| Formula | Space group | Method | Softest optical mode frequency at q = 0 (negative if unstable) [cm⁻¹] |
|---|---|---|---|
| MgTiO3 | Pm-3m | MACE-MPA-0+D3(BJ) (machine-learned potential) | -215.5 |